DFT results

crystal  symmetry  system  method  remark  result  observed
EuCo2Al9  P6/mmm  -  r²SCAN  -  density of states N(E) averaged over approximately EF ± 0.4 eV 0.441 states/eV per atom; spin polarization near the Fermi level 61.61 %; highest spin moment of any atom 6.566 μ_B  -
monoclinic Cr5Te8  C2/m  +2% biaxial (001) strain at constant perpendicular cell length  DFT-LDA  -  density of states N(E) averaged over approximately EF ± 0.4 eV 0.477 states/eV per atom; spin polarization near the Fermi level 17.56 %; highest spin moment of any atom 2.675 μ_B; strain energy per atom 7.241 meV/atom; mean in-plane stress (negative in compression) 2.475 GPa  -
orthorhombic FeSnGe  Ima2  antiferromagnetic order between adjacent (100) planes  r²SCAN  doubtful  density of states N(E) averaged over approximately EF ± 0.4 eV 0.799 states/eV per atom  -
trigonal GeSi5C5Sn  P3m1  -  r2SCAN+rVV10  -  density of states N(E) averaged over approximately EF ± 0.4 eV 0.133 states/eV per atom  -
FeB-type TiSi  Pnma  -  r²SCAN  -  density of states N(E) averaged over approximately EF ± 0.4 eV 0.359 states/eV per atom  -
monoclinic Al3B5As8  Pm  -  PBE+D3(BJ)  -  density of states N(E) averaged over approximately EF ± 0.4 eV 0.205 states/eV per atom  -
hexagonal TaC  P63mc  -  BLYP  -  density of states N(E) averaged over approximately EF ± 0.4 eV 0.442 states/eV per atom  -
Sn6C5Ge  P3m1  -  DFT-LDA  -  density of states N(E) averaged over approximately EF ± 0.4 eV 0.220 states/eV per atom  -
trigonal Sn4Si4C5Ge3  P3m1  +0.75% (10-10) biaxial strain  rev-vdW-DF2  -  density of states N(E) averaged over approximately EF ± 0.4 eV 0.151 states/eV per atom; strain energy per atom 0.991 meV/atom; mean in-plane stress (negative in compression) 1.113 GPa  -
trigonal Bi2Se  P-3m1  -  DFT-LDA  -  density of states N(E) averaged over approximately EF ± 0.4 eV 0.499 states/eV per atom  -
trigonal Mo2W3TaN6  P3m1  +0.8% (0001) biaxial strain  r²SCAN  -  density of states N(E) averaged over approximately EF ± 0.4 eV 0.496 states/eV per atom; strain energy per atom 2.697 meV/atom; mean in-plane stress (negative in compression) 5.215 GPa  -
Ca2Hg2CTe  P-6  -  r2SCAN+rVV10  -  density of states N(E) averaged over approximately EF ± 0.4 eV 0.279 states/eV per atom  -
monoclinic W3NbGe2Si6  Cm  -  r²SCAN  -  density of states N(E) averaged over approximately EF ± 0.4 eV 0.229 states/eV per atom  -
tetragonal Zn3Mn  P4/mmm  -  GGA-PBEsol  -  density of states N(E) averaged over approximately EF ± 0.4 eV 0.423 states/eV per atom; highest spin moment of any atom 2.689 μ_B  Zn3Mn (α): ordered moment 2.5 μB (for Mn, neutron diffraction)
TaNb2C3  Cmmm  -  GGA-PBEsol  -  density of states N(E) averaged over approximately EF ± 0.4 eV 0.333 states/eV per atom  -
orthorhombic Al8Cu2PtRu  C222  -2.25% biaxial (001) strain at constant perpendicular cell length  DFT-LDA  -  density of states N(E) averaged over approximately EF ± 0.4 eV 0.397 states/eV per atom; strain energy per atom 14.55 meV/atom; mean in-plane stress (negative in compression) -7.665 GPa  -
monoclinic Nb2HfC3  C2/m  C2/m atomic arrangement with 39% mixed pairs  LDA (VWN)  -  density of states N(E) averaged over approximately EF ± 0.4 eV 0.315 states/eV per atom  -
tetragonal Ta  P42/mnm  -  PW91  -  density of states N(E) averaged over approximately EF ± 0.4 eV 0.902 states/eV per atom  -
FePt3Ni2  P2/m  -  GGA-PBE  -  density of states N(E) averaged over approximately EF ± 0.4 eV 1.164 states/eV per atom; spin polarization near the Fermi level -38.22 %; highest spin moment of any atom 3.036 μ_B  -
CeYCo6B4  P6/mmm  -  r²SCAN  -  density of states N(E) averaged over approximately EF ± 0.4 eV 0.525 states/eV per atom  -
monoclinic Ti3ZrSi4  Pm  +3% (100) biaxial strain  DFT-LDA  -  density of states N(E) averaged over approximately EF ± 0.4 eV 0.426 states/eV per atom  -
orthorhombic NbIr2RuO8  Cmm2  under uniaxial strain of +0.8% in the [001] direction  GGA-PBE  -  density of states N(E) averaged over approximately EF ± 0.4 eV 0.427 states/eV per atom; spin polarization near the Fermi level -3.19 %; highest spin moment of any atom 0.364 μ_B; strain energy per atom 0.548 meV/atom; σ (uniaxial, tension positive) 2.135 GPa  -
trigonal In6N5P  P3m1  -0.8% (0001) biaxial strain  LAK  -  density of states N(E) averaged over approximately EF ± 0.4 eV 0.051 states/eV per atom  -
monoclinic AlInSb2  Cm  under uniaxial strain of -1% in the [010] direction  DFT-LDA  -  density of states N(E) averaged over approximately EF ± 0.4 eV 0.520 states/eV per atom  -
trigonal NbSeTe  P3m1  -1.2% (0001) biaxial strain  DFT-LDA  -  density of states N(E) averaged over approximately EF ± 0.4 eV 0.763 states/eV per atom  -
monoclinic W3Nb2Ta  Pm  -  r²SCAN  -  density of states N(E) averaged over approximately EF ± 0.4 eV 0.684 states/eV per atom  -
monoclinic W2GeSi3  Pm  under uniaxial strain of -3% in the [001] direction  RPBE  -  density of states N(E) averaged over approximately EF ± 0.4 eV 0.152 states/eV per atom  -
Ta2W3MoN6  Amm2  +4.5% uniaxial strain along [010]  GGA-PBE  -  density of states N(E) averaged over approximately EF ± 0.4 eV 0.490 states/eV per atom; strain energy per atom 32.65 meV/atom; σ (uniaxial, tension positive) 21.38 GPa  -
orthorhombic TaHfSi  Pnma  -  GGA-PBE  -  density of states N(E) averaged over approximately EF ± 0.4 eV 0.511 states/eV per atom  -
monoclinic Ni2PdCoSi8  Cm  -  GGA-PBEsol  -  density of states N(E) averaged over approximately EF ± 0.4 eV 0.219 states/eV per atom  -
hexagonal Nb2ZrN3  P-62m  fixed TaNb2N3 cell  r²SCAN  -  density of states N(E) averaged over approximately EF ± 0.4 eV 0.318 states/eV per atom  -
hexagonal TiTaC2  P-6m2  -  GGA-PBE  -  density of states N(E) averaged over approximately EF ± 0.4 eV 0.478 states/eV per atom  -